First-principles data

With r2SCAN meta-GGA, we obtain for a Zn atom (bonded to 4 O; 2.91 Å from the defect) at an O vacancy holding one H (charge +1; as H on metal; the missing O was bonded to 3 In and 1 Zn; nearest metals Zn at 1.6 Å, In at 2.1 Å, In at 2.6 Å, Zn at 3.0 Å and In at 3.0 Å) in amorphous 5:1:3 indium-gallium-zinc oxide (remark: such values missed their lab check; a learned potential made the glass) a C_Q (e²qQ/h) of ⁶⁷Zn of -19.4 MHz and an electric field gradient asymmetry parameter of 0.48.
With rev-vdW-DF2, we obtain for c-C(CH2)CHCHCHCH/Ir(111) (remark: this method missed its lab check on binding energies) an adsorption free energy in the harmonic approximation at 200 °C and 10 Pa of -2.26 eV, an adsorption free energy in the harmonic approximation at 300 °C and 10 Pa of -1.96 eV and an adsorption free energy in the harmonic approximation at 400 °C and 10 Pa of -1.66 eV.